Calculated properties

According to PBE, ScInGa2N4 in Pm, no. 6 has a unit-cell edge length a of 5.373 Å, a length of lattice vector b of 3.370 Å, a c of 5.934 Å, a density of 5.490 g/cc, an average nearest-neighbor distance of 2.009 Å and a conventional unit-cell parameter β of 90.10 °.

According to GW (G₀W₀@PBE), Si has a calculated direct band gap of 3.201 eV. Experimentally, Si (Fd-3m) has a smallest direct gap of 3.5 eV (single crystal, approximate).